{"formula": "NbVO4", "sg": "Cmmm", "case": "(001)-plane biaxial strain: +0.5%", "xc": "DFT-PBE", "density of states N(E) averaged over approximately E_F ± 0.2 eV [states/eV per atom]": 0.557, "DOS spin polarization near E_F [%]": 83.56, "largest atomic spin magnetic moment [μB]": 1.572, "E_strain [meV per atom]": 0.507, "mean in-plane stress σ_∥ (positive = tensile) [GPa]": 1.676}
{"formula": "Pd2CoHf3Ge3", "sg": "Amm2", "case": "in the Ti3CoPd2Ge3 lattice", "xc": "DFT-PBE", "density of states N(E) averaged over approximately E_F ± 0.2 eV [states/eV per atom]": 0.556}
{"formula": "TiMo7", "sg": "C2/m", "case": "-3% uniaxial strain along [001]", "xc": "DFT (r2SCAN)", "density of states N(E) averaged over approximately E_F ± 0.2 eV [states/eV per atom]": 0.478, "uniaxial stress σ (positive in tension) [GPa]": -8.282}
{"formula": "MnTiSr2O6", "sg": "P4/mmm", "case": "-1.2% axial strain in the [110] direction", "xc": "DFT-PBEsol", "remark": "not the ground state; doubtful", "density of states N(E) averaged over approximately E_F ± 0.2 eV [states/eV per atom]": 0.093, "DOS spin polarization near E_F [%]": 98.49}
{"formula": "GaAlNAs", "sg": "P3m1", "xc": "revPBE", "density of states N(E) averaged over approximately E_F ± 0.2 eV [states/eV per atom]": 0.135}
{"formula": "Ti2Ta3C5", "sg": "I4/mmm", "xc": "DFT (r2SCAN)", "density of states N(E) averaged over approximately E_F ± 0.2 eV [states/eV per atom]": 0.291}
{"formula": "Sn2CuAg5", "sg": "Pmm2", "case": "-3% (100) biaxial strain, out-of-plane dimension fixed", "xc": "DFT (r2SCAN)", "density of states N(E) averaged over approximately E_F ± 0.2 eV [states/eV per atom]": 0.261}
{"formula": "VTaS5", "sg": "Pm", "case": "9 GPa", "xc": "DFT-PBE", "density of states N(E) averaged over approximately E_F ± 0.2 eV [states/eV per atom]": 0.382}
{"formula": "TaZrSiGe", "sg": "Pmmm", "xc": "DFT-PBE", "density of states N(E) averaged over approximately E_F ± 0.2 eV [states/eV per atom]": 0.468}
{"formula": "Ir2PtTiSi4", "sg": "Pm", "case": "[001] axis strained by +3%, remaining dimensions unchanged", "xc": "DFT-PBEsol", "density of states N(E) averaged over approximately E_F ± 0.2 eV [states/eV per atom]": 0.442, "E_strain [meV per atom]": 10.87, "uniaxial stress σ (positive in tension) [GPa]": 7.665}
{"formula": "ZnAuP3", "sg": "C2/m", "xc": "DFT-PBE", "density of states N(E) averaged over approximately E_F ± 0.2 eV [states/eV per atom]": 0.229}
{"formula": "hcp Pt", "sg": "P63/mmc", "case": "+4.5% biaxial strain in the (0001) plane, other dimensions held", "xc": "DFT-PBE", "density of states N(E) averaged over approximately E_F ± 0.2 eV [states/eV per atom]": 2.508, "average Fermi velocity [10⁵ m/s]": 2.750, "E_strain [meV per atom]": 97.26, "mean in-plane stress σ_∥ (positive = tensile) [GPa]": 18.12}